{"compound": "Cu2 Hf1 S3", "space_group": "#11", "system": "(010) surface plane, 7.3 Å slab", "method": "HSE06", "calculated energy gap [eV]": 2.30}
{"compound": "Br1 H1 I1 Y1", "space_group": "#186", "system": "ultrathin sheet, 1L", "method": "HISS", "calculated energy gap [eV]": 4.79}
{"compound": "Ge2 Mo1 Pt2 Si1", "space_group": "#26", "system": "(110) surface plane, 9.9 Å slab", "method": "HSE06", "calculated energy gap [eV]": 0.00}
{"compound": "YAuSi", "space_group": "P-62m", "system": "(10-10) surface, 18.0 Å film", "method": "HSE06", "calculated energy gap [eV]": 0.00}
{"compound": "FeCo6Ga3", "space_group": "P21/m", "system": "(010) surface, 8.0 Å film", "method": "HSE06", "calculated energy gap [eV]": 0.00}
{"compound": "Ag1 Mo6", "space_group": "#69", "system": "(010) surface plane, 10.9 Å slab", "method": "r²SCAN+SOC", "calculated energy gap [eV]": 0.00}
{"compound": "Cr1 F6 Mg1", "space_group": "#149", "system": "(11-20) surface plane, 9.6 Å slab", "method": "HSE06", "calculated energy gap [eV]": 0.38}
{"compound": "HgPbO3", "space_group": "R-3", "system": "(11-20) surface, 8.7 Å film", "method": "r²SCAN", "calculated energy gap [eV]": 0.36}